First-principles data

BiZn2Sc5 (I4/mcm, no. 140)
functional: r²SCAN
states at Fermi level with spin-orbit coupling: 0.72 per eV per atom

PtFe2MnN (P4/mmm, no. 123)
functional: r²SCAN
states at Fermi level with spin-orbit coupling: 0.52 per eV per atom
cohesive energy with spin-orbit coupling: 4.81 eV/atom

CuNiHfSi2 (I-4m2, no. 119)
functional: r²SCAN
states at Fermi level with spin-orbit coupling: 0.24 per eV per atom
cohesive energy with spin-orbit coupling: 5.37 eV/atom

Bi3ScBa (Pbcm, no. 57)
functional: r2SCAN+rVV10
states at Fermi level with spin-orbit coupling: 0.55 per eV per atom

UFr2Te3O12 (R-3m, no. 166)
functional: r²SCAN
states at Fermi level with spin-orbit coupling: 0.09 per eV per atom

Ru4HfY3 (R-3m, no. 166)
functional: r²SCAN
states at Fermi level with spin-orbit coupling: 0.55 per eV per atom
cohesive energy with spin-orbit coupling: 5.76 eV/atom

Zn3AuAg4 (Pmm2, no. 25)
functional: r²SCAN
states at Fermi level with spin-orbit coupling: 0.25 per eV per atom

AuP2 (C2/c)
functional: r²SCAN
states at Fermi level with spin-orbit coupling: 0.39 per eV per atom

In2Rh3Sb (Cmcm, no. 63)
functional: r²SCAN
states at Fermi level with spin-orbit coupling: 0.33 per eV per atom

Pt3AgZn4 (Pmmm)
functional: r²SCAN
states at Fermi level with spin-orbit coupling: 0.27 per eV per atom

Pt2MgLaP2 (P-3m1, no. 164)
functional: r²SCAN
states at Fermi level with spin-orbit coupling: 0.20 per eV per atom
cohesive energy with spin-orbit coupling: 4.91 eV/atom

AlPt2Sc (Pmmm, no. 47)
functional: r²SCAN
states at Fermi level with spin-orbit coupling: 0.34 per eV per atom
cohesive energy with spin-orbit coupling: 5.63 eV/atom